Q: What does PBEsol give for the B1 Pt2 Yb1 (11-20) surface [P6222] (3.6 Å film)?
A: The surface energy is 1.7 J/m2.

Q: What does PBEsol give for Ag1 Al2 Au1 O4 [C2/m]?
A: The formation energy is -2.0 eV/atom.

Task: estimate the r2SCAN result for Ge-site Zn in Ge1 Mn2 [P63/mmc] (1 in 12).
Answer: substitution energy 0.3 eV

Task: estimate the r2SCAN result for the H4 Na2 Pd1 (100) surface [I4/mmm] (13.1 Å film).
Answer: surface energy 0.4 J/m2

Task: estimate the PBEsol+DMFT result for the In1 Lu2 Ni2 (100) surface [P4/mbm] (3.6 Å film).
Answer: largest lasting moment of a d shell in the paramagnet 0.041 μB, largest instantaneous moment of a d shell 0.990 μB and mass enhancement of the quasiparticles 1.101

Task: estimate the HSE06 result for the Mg2 Rh1 Zr1 (110) surface [P4mm] (9.2 Å film).
Answer: work function 3.8 eV

Task: estimate the HISS result for the (11-20) surface of YScAl2N4 [R3m] (4.7 Å film) (remark: doubtful: it includes the strain energy of another functional's geometry).
Answer: surface energy 2.5 J/m2

Task: estimate the LDA result for Ge1 Mn1 Te3 [R-3].
Answer: density of states within about 0.2 eV of the Fermi level 0.537 states/eV per atom, spin polarisation near the Fermi level 40.44 % and largest spin moment on one atom 3.506 μB

Q: What does r2SCAN+rVV10 give for Ni5 P1 Pt6 [Immm] (remark: doubtful: it includes the strain energy of another functional's geometry)?
A: The formation energy is -0.1 eV/atom.

Task: estimate the HSEsol result for the O4 Ti1 V1 (110) surface [C2221] (13.8 Å film).
Answer: magnetic moment 0.2 μB/atom

Task: estimate the HSE06 result for Cr-site Sn in Al1 Cr1 Ga2 O6 [R3] (1 in 4) (remark: doubtful: the moment doesn't fit the electron count, so bands are partly filled on this k-mesh).
Answer: theoretical widest gap near the Fermi level 4.107 eV, theoretical gap between filled and empty levels 0.000 eV, net spin moment of the cell 9.75 μB and largest spin moment on one atom 3.097 μB

Task: estimate the HSE06 result for Ge-site Pd in copper germanium sulphide (Cu2GeS3) [Cm] (1 in 5).
Answer: density of states within about 0.4 eV of the Fermi level 0.149 states/eV per atom

Task: estimate the PBEsol result for the (010) surface of Zr2RhAu6 [C2/m] (3.8 Å film).
Answer: density of states within about 0.2 eV of the Fermi level 0.561 states/eV per atom

Q: What does LDA give for Hf1 Mn4 Ti6 Zr1 [I4/mmm] (remark: doubtful: it includes the strain energy of another functional's geometry)?
A: The formation energy is -0.2 eV/atom.

Q: What does LDA give for titanium monosilicide (TiSi) [Cmcm]?
A: The density of states within about 0.2 eV of the Fermi level is 0.392 states/eV per atom and the mean Fermi velocity is 3.232 10⁵ m/s.

Task: estimate the Hartree-Fock result for In2GaAs3 [Pm].
Answer: theoretical widest gap near the Fermi level 6.259 eV and theoretical gap between filled and empty levels 6.259 eV

Q: What does GAM give for the As1 Ba2 O1 P1 Zn2 (010) surface [Cm] (6.1 Å film) (remark: doubtful: it includes the strain energy of another functional's geometry)?
A: The surface energy is 0.6 J/m2.

Q: What does HSE06 give for O-site N (site 1 of 4) in Mg1 O4 Zn3 [Pmc21] (6.25% N)?
A: The theoretical gap between filled and empty levels is 1.875 eV, the net spin moment of the cell is 1 μB and the largest spin moment on one atom is 0.678 μB.

Q: What does r2SCAN+rVV10 give for Pb substituting for Zn in zinc-blende ZnS [F-43m] (1 in 16)?
A: The theoretical widest gap near the Fermi level is 1.914 eV and the theoretical gap between filled and empty levels is 1.914 eV.
Experiment gives undoped ZnS (β, F-43m) a band gap of 3.54 eV (300 K).

Task: estimate the OFR2 result for Ag3 Au8 In2 [Cmmm].
Answer: density of states within about 0.4 eV of the Fermi level 0.306 states/eV per atom

Task: estimate the PBEsol+DMFT result for Cr1 Pt5 [Cm].
Answer: largest lasting moment of a d shell in the paramagnet 3.032 μB and largest instantaneous moment of a d shell 3.392 μB

Task: estimate the HSE06 result for a neutral Ga antisite on the C site in C2 Ga1 Nb4 [R-3m] (28-atom cell, from the pure elements) (remark: doubtful: it includes the strain energy of another functional's geometry).
Answer: formation energy 5.2 eV

Q: What does PET-MAD-S 1.6 (machine-learned potential) give for Ba3 Ca1 Se1 Te3 [Amm2]?
A: The shear modulus (Hill average) is 20.18 GPa, the Young's modulus (Hill average) is 50.64 GPa, the highest zone-centre vibration of the computed cell is 167.5 cm⁻¹, the energy of mixing from Ba3CaSe4 and Ba3CaTe4 in the Cmmm structure is 20.41 meV/atom, the Poisson's ratio (Hill average) is 0.255 and the longitudinal speed of sound in a polycrystal is 3.555 km/s.

Q: What does r2SCAN give for a neutral vacancy on the In sublattice (next to 6 Pt) in In2 La2 Ni1 Pt3 [P3m1] (32-atom cell)?
A: The density of states within about 0.4 eV of the Fermi level is 0.506 states/eV per atom.

Task: estimate the r2SCAN result for the Co2 Ir1 Pt1 (11-20) surface [R-3m] (4.0 Å film).
Answer: magnetic moment 1.3 μB/atom

Q: What does HSE06 give for Zn-site Hg in As1 Sb1 Sn1 Zn1 [Cc] (1 in 8) (remark: doubtful: it includes the strain energy of another functional's geometry)?
A: The substitution energy is 0.6 eV.

Q: What does MS-B86bl give for ditantalum silicide (Ta2Si) [I4/mcm]?
A: The density of states within about 0.4 eV of the Fermi level is 0.577 states/eV per atom.

Task: estimate the r2SCAN+D3(BJ) result for the Cd1 Hg3 Te5 Zn1 (11-20) surface [R3m] (6.8 Å film).
Answer: theoretical smallest direct gap 1.319 eV

Q: What does HSE06 give for the (110) surface of anatase TiO2 [I41/amd] (5.3 Å film)?
A: The ionization potential is 8.2 eV.
As measured, TiO2 (anatase, I41/amd) has an ionisation energy of 7.3 eV (valence band maximum relative to vacuum).

Task: estimate the HISS+SOC result for the Ag1 Cu1 O2 (001) surface [P21/c] (7.2 Å film).
Answer: theoretical band gap 0.0 eV

Q: What does PET-OMAD-S (machine-learned potential) give for In5 Rh2 Zn1 [P42/m]?
A: The formation energy is -0.3 eV/atom.

Q: What does PBEsol give for tantalum disilicide (TaSi2) [I4/mmm]?
A: The theoretical band gap is 0.0 eV.
When TaSi2 (P6222) is measured, the band gap is 0 eV (a metal, no gap).